formula	symmetry	system	theory	work function φ [eV]
tetragonal Pr2MgSb4	P-4m2	(112) surface plane	r2SCAN+rVV10	4.40
cubic Ta2VIr	Fm-3m	(110) surface plane	r2SCAN	4.70
orthorhombic V3SiC	Cmcm	(150) surface plane	r2SCAN+rVV10	4.34
monoclinic NbO2	P21/c	(011) surface plane	r2SCAN	3.66
monoclinic Th2CI3	C2/m	(001) surface plane	r2SCAN+D4	4.02
hexagonal GdPd2Al3	P6/mmm	(11-20) surface plane	r2SCAN	4.17
Chevrel-phase LaMo6Se8	-	(10-11) surface plane	r2SCAN	4.53
Hf6Zr3N	P63/mcm	(10-10) surface	r2SCAN	3.14
D03 Fe3Co	-	(210) surface plane	r2SCAN	4.24
rhombohedral Ti2NbMo2	R-3m	(10-14) surface plane	r2SCAN	3.58
orthorhombic Zr3GaC	Cmcm	(150) surface plane	PBEsol	3.55
tetragonal Ti3Cu4	I4/mmm	(107) surface plane	r2SCAN	4.20
orthorhombic Sc7As2Te2	Imm2	(010) surface plane	r2SCAN+rVV10	3.92
LaRhGe3	I4mm	(100) surface	PBEsol	4.01
tetragonal Pd6SnSb	P4/mmm	(100) surface plane	r2SCAN	4.62
Zr3AlC2 MAX phase	-	(10-10) surface plane	r2SCAN	3.35